First-principles data

PrHoAl4 (P6/mmm), interstitial H
functional: r2SCAN
remark: 4f moments left out
E_bind (single H interstitial): 0.32 eV
relaxation volume of one H interstitial: 1.2 Å³
net cell magnetic moment change ΔM for one added H atom: 0.00 μ_B

NaSbCl₂F₄ (P1̄)
functional: r2SCAN+rVV10
volume per atom: 20.4 Å3/atom